Calculated properties

According to r²SCAN, K2NiF4-type Rb2MgF4 has a wavenumber of the lowest-lying optical phonon at the Brillouin zone centre (negative if imaginary) of 83.02 cm-1, a mean high-frequency relative permittivity of 2.077, a long-wavelength refractive index n_∞ averaged over polarisation directions of 1.441 and an optical anisotropy Δn (n_e − n_o) of -0.005.

At the r²SCAN level, In2GaPBi2 (P3m1) (remark: metallic, and in good metals electrons carry most of the heat; the lattice part leaves out scattering by electrons, so may be too high) shows a wavenumber of the lowest-lying optical phonon at the Brillouin zone centre (negative if imaginary) of 25.53 cm-1, an average lattice thermal conductivity at room temperature of 4.894 W/m-K, a lattice thermal conductivity κ_⊥ (normal to c) at room temperature of 5.254 W/m-K and a directionally averaged lattice thermal conductivity at room temperature without isotope scattering of 4.906 W/m-K.

At the HSE06+D3(BJ) level, 1T-TiTe2 (P-3m1) (+1% uniaxial strain along [1-100]) shows a wavenumber of the lowest-lying optical phonon at the Brillouin zone centre (negative if imaginary) of 113.2 cm-1.

According to HSE06, MgCd5Te6 (C222) (+4.5% shear strain between [010] and [001]) has a wavenumber of the lowest-lying optical phonon at the Brillouin zone centre (negative if imaginary) of 37.68 cm-1.

According to PBEsol, Tl2ZnGeS4 (I-42m, tetragonal) (in the unit cell of Tl2CdGeS4) has a wavenumber of the lowest-lying optical phonon at the Brillouin zone centre (negative if imaginary) of 11.21 cm-1.

At the PBEsol level, Fe4Al3 (I4/mmm, tetragonal) (+3% [001] uniaxial strain) shows a wavenumber of the lowest-lying optical phonon at the Brillouin zone centre (negative if imaginary) of 123.0 cm-1.

At the r²SCAN level, BaPdCuGa (R3m, rhombohedral) (under biaxial strain of +3% in the (0001) plane, other dimensions fixed) shows a wavenumber of the lowest-lying optical phonon at the Brillouin zone centre (negative if imaginary) of 41.08 cm-1.

At the SevenNet-l3i5 (machine-learned potential) level, NbRuRhAl (I-4m2, tetragonal) (in the unit cell of NbRuNiAl) shows a wavenumber of the lowest-lying optical phonon at the Brillouin zone centre (negative if imaginary) of 128.3 cm-1.

At the SevenNet-0 (machine-learned potential) level, VCo2Al (Fm-3m, cubic) shows a wavenumber of the lowest-lying optical phonon at the Brillouin zone centre (negative if imaginary) of 18.90 cm-1.

At the PET-OMat-S (machine-learned potential) level, SiGeN2O (P1, triclinic) (ε_biax = +0.75% in the (001) plane) shows a wavenumber of the lowest-lying optical phonon at the Brillouin zone centre (negative if imaginary) of 147.7 cm-1.

At the r²SCAN+rVV10 level, Sn3S4Se2 (P3m1, trigonal) shows a wavenumber of the lowest-lying optical phonon at the Brillouin zone centre (negative if imaginary) of 20.54 cm-1.

According to r²SCAN, In2Al3As2Sb3 (R3m) (-4.5% biaxial strain in the (0001) plane, other dimensions held) has a wavenumber of the lowest-lying optical phonon at the Brillouin zone centre (negative if imaginary) of 32.13 cm-1.

At the SevenNet-l3i5 (machine-learned potential) level, CdFe2SiP (I4mm) shows a wavenumber of the lowest-lying optical phonon at the Brillouin zone centre (negative if imaginary) of 63.87 cm-1.

At the PET-OMat-S (machine-learned potential) level, SrBe2P2 (I4/mmm, tetragonal) shows a wavenumber of the lowest-lying optical phonon at the Brillouin zone centre (negative if imaginary) of 95.72 cm-1.

At the PET-OMat-S (machine-learned potential) level, ScZn2Al (P4/mmm, tetragonal) shows a wavenumber of the lowest-lying optical phonon at the Brillouin zone centre (negative if imaginary) of 106.2 cm-1.

According to PET-OMat-S+D3(BJ) (machine-learned potential), ordered Mg0.4Cd0.6S0.6Te0.4 (R3m, rhombohedral) (+0.8% [11-20] uniaxial strain) has a wavenumber of the lowest-lying optical phonon at the Brillouin zone centre (negative if imaginary) of 21.12 cm-1.

According to SevenNet-0 (machine-learned potential), MgHg5SSe5 (Cm, monoclinic) has a wavenumber of the lowest-lying optical phonon at the Brillouin zone centre (negative if imaginary) of 14.28 cm-1.

According to PBEsol, Be4CdZn3Se8 (P3m1) has a wavenumber of the lowest-lying optical phonon at the Brillouin zone centre (negative if imaginary) of 26.96 cm-1, a mean high-frequency relative permittivity of 6.722, an average lattice thermal conductivity at room temperature of 9.485 W/m-K, a lattice thermal conductivity κ_⊥ (normal to c) at room temperature of 11.54 W/m-K, a c-axis lattice thermal conductivity at room temperature of 5.373 W/m-K and a directionally averaged lattice thermal conductivity at room temperature without isotope scattering of 10.21 W/m-K.

According to HSE06, YSc3In2N6 (P3m1, trigonal) (under biaxial strain of +4.5% in the (10-10) plane, other dimensions fixed) has a wavenumber of the lowest-lying optical phonon at the Brillouin zone centre (negative if imaginary) of 54.58 cm-1.

At the PBEsol level, rock-salt YN (Fm-3m) (-1.5% uniaxial strain along [001]) shows a wavenumber of the lowest-lying optical phonon at the Brillouin zone centre (negative if imaginary) of 160.8 cm-1.

At the PBEsol+U level, ErSi2 (P6/mmm, hexagonal) (remark: not the ground state; doubtful: the run may have ended in a false, metastable or unconverged electronic or spin state) shows a wavenumber of the lowest-lying optical phonon at the Brillouin zone centre (negative if imaginary) of 85.10 cm-1.

According to PBEsol, ordered Cd0.25Zn0.75S0.5Se0.5 (P3m1, trigonal) has a wavenumber of the lowest-lying optical phonon at the Brillouin zone centre (negative if imaginary) of 37.11 cm-1.

At the r²SCAN level, CdY2Ag (P4/mmm, tetragonal) (under biaxial strain of +2.4% in the (001) plane, other dimensions fixed) shows a wavenumber of the lowest-lying optical phonon at the Brillouin zone centre (negative if imaginary) of 69.30 cm-1.

At the r²SCAN+D3(BJ) level, KClF6 (R-3, rhombohedral) shows a wavenumber of the lowest-lying optical phonon at the Brillouin zone centre (negative if imaginary) of 73.69 cm-1, a mean high-frequency relative permittivity of 2.515, a long-wavelength refractive index n_∞ averaged over polarisation directions of 1.586 and an optical anisotropy Δn (n_e − n_o) of 0.034.